adsorbate-free amorphous HfO₂, ligand transfer O* + CF4 → O-CF3* + F*, which hands F to a top Hf atom (originally bonded to 5 O), lateral cell area of 1.19 nm²
functional: r2SCAN+rVV10
remark: one patch of a glass that a learned potential made
F-Hf separation at the saddle point (bond formed in the reaction): 2.02 Å
C-O separation at the saddle point (bond formed in the reaction): 2.39 Å
C-F separation at the saddle point (bond broken in the reaction): 2.04 Å
lower bound on the barrier's imaginary frequency along the reaction coordinate at the transition state: 270 cm-1